DFT-r2SCAN gives HoTiSi in No. 129 a mean Bader basin volume (Ho) of 18.1 Å³, a mean Bader basin volume (Ti) of 13.6 Å³ and a mean Bader basin volume (Si) of 29.2 Å³.